Within r2SCAN+rVV10, Hf₂Te (C2/m) is found to have a second-highest principal plasma energy divided by the highest of 0.62, an integrated solar absorptance A_sol of an optically flat surface of 51 %, a visible light transmission (VLT) at 200 nm film thickness of 0.00 %, a plasmonic quality factor −ε1/ε2 at 555 nm of 0.00, a reflectance at 555 nm of 46 % and a difference in %R between polarizations (λ = 555 nm) of 2 points.
SnPt₂Y (P6₃/mmc) was studied in r²SCAN, where its second-highest principal plasma energy divided by the highest equals 1, its integrated solar absorptance A_sol of an optically flat surface equals 43 %, its visible light transmission (VLT) at 200 nm film thickness equals 0.00 %, its plasmonic quality factor −ε1/ε2 at 555 nm equals 0.08, its reflectance at 555 nm equals 41 % and its difference in %R between polarizations (λ = 555 nm) equals 4 points.
Heusler AlTaNi₂ was studied in r²SCAN, where its second-highest principal plasma energy divided by the highest equals 1, its integrated solar absorptance A_sol of an optically flat surface equals 50 %, its visible light transmission (VLT) at 10 nm film thickness equals 26 %, its plasmonic quality factor −ε1/ε2 at 633 nm equals 0.00, its reflectance at 633 nm equals 40 % and its difference in %R between polarizations (λ = 633 nm) equals 0 points.
Within r²SCAN, Co₃U₂Ge (P6₃/mmc) is found to have a second-highest principal plasma energy divided by the highest of 0.54, an integrated solar absorptance A_sol of an optically flat surface of 38 %, a visible light transmission (VLT) at 10 nm film thickness of 13 %, a plasmonic quality factor −ε1/ε2 at 633 nm of 0.00, a reflectance at 633 nm of 63 % and a difference in %R between polarizations (λ = 633 nm) of 2 points.
Within r2SCAN+rVV10, BiPd₂Pr₅ (I4/mcm) is found to have a second-highest principal plasma energy divided by the highest of 1, an integrated solar absorptance A_sol of an optically flat surface of 44 %, a visible light transmission (VLT) at 10 nm film thickness of 40 %, a plasmonic quality factor −ε1/ε2 at 633 nm of 0.28, a reflectance at 633 nm of 49 % and a difference in %R between polarizations (λ = 633 nm) of 9 points.
Within r²SCAN, Ag₃Pd₆Ge (P2₁/m) is found to have a second-highest principal plasma energy divided by the highest of 0.99, an integrated solar absorptance A_sol of an optically flat surface of 35 %, a visible light transmission (VLT) at 10 nm film thickness of 26 %, a plasmonic quality factor −ε1/ε2 at 633 nm of 0.43, a reflectance at 633 nm of 63 % and a difference in %R between polarizations (λ = 633 nm) of 1 points.
Within r2SCAN+rVV10, Ag₃Cu₇ (P4/mmm) is found to have a second-highest principal plasma energy divided by the highest of 1, an integrated solar absorptance A_sol of an optically flat surface of 17 %, a visible light transmission (VLT) at 10 nm film thickness of 43 %, a plasmonic quality factor −ε1/ε2 at 633 nm of 2.23, a reflectance at 633 nm of 82 % and a difference in %R between polarizations (λ = 633 nm) of 2 points.
Nb₅TiC₅ (C2/m) was studied in r²SCAN, where its second-highest principal plasma energy divided by the highest equals 0.96, its integrated solar absorptance A_sol of an optically flat surface equals 45 %, its visible light transmission (VLT) at 10 nm film thickness equals 22 %, its plasmonic quality factor −ε1/ε2 at 633 nm equals 0.00, its reflectance at 633 nm equals 52 % and its difference in %R between polarizations (λ = 633 nm) equals 5 points.
Within r2SCAN+rVV10, HfGe2 (Cmcm) is found to have a second-highest principal plasma energy divided by the highest of 0.97, an integrated solar absorptance A_sol of an optically flat surface of 42 %, a visible light transmission (VLT) at 10 nm film thickness of 17 %, a plasmonic quality factor −ε1/ε2 at 633 nm of 0.00, a reflectance at 633 nm of 57 % and a difference in %R between polarizations (λ = 633 nm) of 7 points.
In2Sn3Bi2 (Pnnm) was studied in r2SCAN+rVV10, where its second-highest principal plasma energy divided by the highest equals 0.75, its integrated solar absorptance A_sol of an optically flat surface equals 17 %, its visible light transmission (VLT) at 200 nm film thickness equals 0.00 %, its plasmonic quality factor −ε1/ε2 at 555 nm equals 1.60, its reflectance at 555 nm equals 83 % and its difference in %R between polarizations (λ = 555 nm) equals 7 points.
Ir₅TiSc₂B₂ (P4/mbm) was studied in r2SCAN+rVV10, where its second-highest principal plasma energy divided by the highest equals 0.15, its integrated solar absorptance A_sol of an optically flat surface equals 47 %, its visible light transmission (VLT) at 10 nm film thickness equals 19 %, its plasmonic quality factor −ε1/ε2 at 633 nm equals 0.00, its reflectance at 633 nm equals 50 % and its difference in %R between polarizations (λ = 633 nm) equals 4 points.
Within r²SCAN, In₄IrSr (Pmma) is found to have a second-highest principal plasma energy divided by the highest of 0.73, an integrated solar absorptance A_sol of an optically flat surface of 43 %, a visible light transmission (VLT) at 10 nm film thickness of 15 %, a plasmonic quality factor −ε1/ε2 at 300 nm of 0.375, a reflectance at 300 nm of 50 % and a difference in %R between polarizations (λ = 300 nm) of 10 points.
Within r2SCAN+rVV10, Cd₂Na₇ (P3̄m1) is found to have a second-highest principal plasma energy divided by the highest of 1, an integrated solar absorptance A_sol of an optically flat surface of 16 %, a visible light transmission (VLT) at 10 nm film thickness of 58 %, a plasmonic quality factor −ε1/ε2 at 633 nm of 2.93, a reflectance at 633 nm of 85 % and a difference in %R between polarizations (λ = 633 nm) of 3 points.
Al₂CuMn (I4/mmm) was studied in r²SCAN, where its second-highest principal plasma energy divided by the highest equals 1, its integrated solar absorptance A_sol of an optically flat surface equals 40 %, its visible light transmission (VLT) at 200 nm film thickness equals 0.00 %, its plasmonic quality factor −ε1/ε2 at 555 nm equals 0.04, its reflectance at 555 nm equals 59 % and its difference in %R between polarizations (λ = 555 nm) equals 15 points.
Within r²SCAN, Ti₆CSe₂ (C2/m) is found to have a second-highest principal plasma energy divided by the highest of 0.85, an integrated solar absorptance A_sol of an optically flat surface of 44 %, a visible light transmission (VLT) at 200 nm film thickness of 0.00 %, a plasmonic quality factor −ε1/ε2 at 555 nm of 0.00, a reflectance at 555 nm of 51 % and a difference in %R between polarizations (λ = 555 nm) of 9 points.
AlTaTi₂C₂ (P6₃/mmc) was studied in r²SCAN, where its second-highest principal plasma energy divided by the highest equals 0.98, its integrated solar absorptance A_sol of an optically flat surface equals 47 %, its visible light transmission (VLT) at 10 nm film thickness equals 25 %, its plasmonic quality factor −ε1/ε2 at 633 nm equals 0.00, its reflectance at 633 nm equals 51 % and its difference in %R between polarizations (λ = 633 nm) equals 5 points.